At the r²SCAN+U level, TlPbCeBr6 (P-31c) shows a computed band gap of 2.1 eV.

At the r2SCAN level, Y2Ga3Si2 (C2/m) shows a colour CIELAB (L*) of 82, a colour CIELAB (a*) of 0.00, a colour CIELAB (b*) of 0.00 and a colour CIELAB (C*) of 0.00.

At the r2SCAN level, DyAu2Al2 (P4/nmm) shows a unscreened plasma energy of free electrons of 5.60 eV, a least unscreened plasma energy over polarisations of 4.76 eV, a lowest plasmon of 12.36 eV, a plasmonic quality −ε1/ε2 at 633 nm of 0.54, a sunlight absorbed by an opaque piece of 37 % and a daylight through a 10 nm film of 39 %.

At the r2SCAN level, La8CuSn2 (C2/m) shows a field gradient Vzz (Cu) of -0.59 ×10²¹ V/m², a field gradient's asymmetry (Cu) of 0.01, a quadrupole coupling size (Cu) of 3.13 MHz, a highest NQR line (Cu) of 1.57 MHz, a field gradient Vzz (Sn) of 5.60 ×10²¹ V/m² and a field gradient's asymmetry (Sn) of 0.79.

At the r²SCAN+rVV10 level, PdC6N4H8Cl2 (P-1) shows a field gradient Vzz (Cl) of 18.6 ×10²¹ V/m², a field gradient's asymmetry (Cl) of 0.16, a quadrupole coupling size (Cl) of 36.8 MHz and a highest NQR line (Cl) of 18.5 MHz.

According to r2SCAN, Ca3Au7Si4 (C2/m) has a permittivity at 633 nm (ε1) of 3.2 and a permittivity at 633 nm (ε2) of 19.

According to r2SCAN, Zr6IrCu5 (Cmmm) has a nearest neighbours (Zr–Cu) of 2.77 Å and a nearest neighbours (Zr–Ir) of 2.82 Å.

According to r²SCAN+rVV10, C3H10N2O5 (Pna2_1) has a computed band gap of 4.5 eV.

At the HSE06 level, ericlaxmanite (Cu4O(AsO4)2) shows a computed band gap of 3.7 eV.

According to r2SCAN, MgHfCuAu (F-43m) has an electrons per atom (filled shells, Hf 5d) of 3.5, a band centre from the Fermi level (filled shells, Hf 5d) of -2.42 eV, an electrons per atom (filled shells, Cu 3d) of 9.7, a band centre from the Fermi level (filled shells, Cu 3d) of -3.12 eV, an electrons per atom (filled shells, Au 5d) of 9.5 and a band centre from the Fermi level (filled shells, Au 5d) of -5.58 eV.

At the r2SCAN level, Mg2AgSn (P4/mmm) shows an absorption of a small sphere in water (400 to 700 nm) of 13 μm²/μm³ and an absorption of a small sphere in water (700 to 1350 nm) of 1.4 μm²/μm³.

At the r2SCAN level, CaMnRhSi2 (I-4m2) shows a mean interband ε2 from 800 to 2500 nm of 25.

At the r²SCAN+U level, Ni3Mn2Nb(PO4)6 (P1) shows a bulk modulus of 108 GPa.

At the r2SCAN level, Hf10Ga6C (P-31m) shows a volume of 18 Å³ per atom.

At the r2SCAN level, antiperovskite Fe3SnC shows a computed band gap of 0.0 eV.

At the r2SCAN level, Zr9C2N4 (P-3c1) shows a mean Bader basin volume (Zr) of 15.7 Å³, a mean Bader basin volume (C) of 15.0 Å³ and a mean Bader basin volume (N) of 12.6 Å³.

At the r²SCAN+rVV10 level, Ba2Y3S6 (C2/m) shows a mean Bader charge (Ba) of 1.40 e, a mean Bader charge (Y) of 1.97 e and a mean Bader charge (S) of -1.45 e.

According to r²SCAN+rVV10, Tl2Ac2NpS6 (C2/m) has a mean Bader charge (Tl) of 0.60 e, a mean Bader charge (Ac) of 2.07 e, a mean Bader charge (Np) of 2.04 e and a mean Bader charge (S) of -1.23 e.

At the r2SCAN level, the Mössbauer signal from 121Sb nuclei in Y3ScCSb2 (Immm) shows an isomer shift against InSb (Sb) of 1.82 mm/s, a quadrupole coupling (Sb) of -2.85 mm/s, a field gradient Vzz (Sb) of 6.51 ×10²¹ V/m² and a field gradient's asymmetry (Sb) of 0.14.

At the r2SCAN level, VMnB (P-62m) shows a field gradient Vzz (V) of 1.77 ×10²¹ V/m², a field gradient's asymmetry (V) of 0.11, a quadrupole coupling size (V) of 2.22 MHz, a highest NQR line (V) of 0.476 MHz, a field gradient Vzz (Mn) of 4.39 ×10²¹ V/m² and a field gradient's asymmetry (Mn) of 0.73.

According to r²SCAN+rVV10, CsBeVTe3 (P21/m) has an effective density of valence states at 300 K of 1.1e+19 per cm³, a distance to the next valence band of its spin of 0.10 eV and a distance to the valence top of the other spin of 0.21 eV.

At the r2SCAN level, Ti4AuGeC2 (P-6m2) shows a resistivity times mean free path along worst axis of 20.6 ×10⁻¹⁶ Ω m².

According to r2SCAN, the Mössbauer signal from 99Ru nuclei in Lu3Ru (Pnma) has an isomer shift against Ru metal (Ru) of 0.29 mm/s, a quadrupole coupling (Ru) of 0.39 mm/s, a field gradient Vzz (Ru) of 5.00 ×10²¹ V/m² and a field gradient's asymmetry (Ru) of 0.00.

At the r²SCAN+rVV10 level, InNpBr4 (C2/c) shows an effective density of valence states at 300 K of 3.9e+20 per cm³, a distance to the next valence band of its spin of 0.00 eV and a distance to the valence top of the other spin of 0.67 eV.

According to r2SCAN, KCdP3O9 (P-6c2) has an energy above hull of 0.0 meV/atom, a cohesive energy of 4.97 eV/atom and a density of 3.17 g/cm³.

At the r2SCAN level, ZrTi3C2Sb2 (P3m1) shows a mean Bader basin volume (Zr) of 13.6 Å³, a mean Bader basin volume (Ti) of 9.8 Å³, a mean Bader basin volume (C) of 14.5 Å³ and a mean Bader basin volume (Sb) of 26.7 Å³.

According to r²SCAN+rVV10, Sr6Bi3O (Cmc2_1) has a mean Bader charge (Sr) of 1.36 e, a mean Bader charge (Bi) of -2.19 e and a mean Bader charge (O) of -1.59 e.

According to r2SCAN, U3NpOs2 (Cm) has a states at the Fermi level of 1.14 per eV per atom.

At the r²SCAN+U level, Fr2LiCrF6 (P-3m1) shows a magnetisation of 0.20 T.

At the r²SCAN shifted to the HSE06 gap level, Al2CrS4 (P-1) shows a refractive index at long wavelengths of 2.45, an electronic permittivity of 5.99, a refractive index at 589 nm of 2.58, a birefringence at long wavelengths of 0.134, a birefringence at 589 nm of 0.224 and an onset of direct absorption at 1 per μm of 2.51 eV.

At the r2SCAN level, ZrNb4Mn5 (P4/mmm) shows a resistivity times mean free path along worst axis of 54.2 ×10⁻¹⁶ Ω m² and a spin polarisation of current of -6 %.

At the HSE06 level, LiCu2TaSe4 (P-42m) shows a computed least direct gap of 2.81 eV, a computed band gap with spin-orbit coupling of 2.34 eV and a computed least direct gap with spin-orbit coupling of 2.81 eV.